DFT results

orthorhombic Ta11W (space group Cmmm, orthorhombic), +1.5% (001) biaxial strain / EAM (force field) / V/N: 18.0 Å3/atom
tetragonal Al8Nb (space group I4/mmm, tetragonal) / PET-OMat-S (machine-learned potential) / V/N: 16.5 Å3/atom
cubic Ag3NO4 (space group P-43m, cubic) / DFT (PBEsol) / lowest optical phonon frequency at Γ (imaginary shown as negative): -30.81 cm-1
triclinic CdGa2N2O4Zn3 (space group P1, triclinic), uniaxially strained by -0.75% along [100] / DFT (r2SCAN) / longest N bond length in the first coordination shell: 2.174 Å / mean lateral strain ε_lat: 0.224 %
MnCu14Ge (space group P4/mmm) / hybrid DFT (HSE06) / heat of formation: -0.01 eV atom⁻¹
tetragonal Cu3Pt4W (space group I4/mmm, tetragonal) / PET-OMat-S (machine-learned potential) / Voigt–Reuss–Hill shear modulus: 75.10 GPa / Hill-averaged Young's modulus: 200.5 GPa / C11: 276.8 GPa / C12: 178.1 GPa / C13: 163.0 GPa / C33: 263.4 GPa
anticotunnite Mg2Si, pressure: 8 GPa / hybrid DFT (HSE06) / calculated band-gap energy: 0.00 eV [expt.: Mg2Si (antifluorite, Fm-3m) at ambient pressure: band gap 0.77 eV (0 K, indirect)]
trigonal AlAsGaSb (space group P3m1, trigonal), in the unit cell of GaAlPSb / DFT-LDA / K0: 78 GPa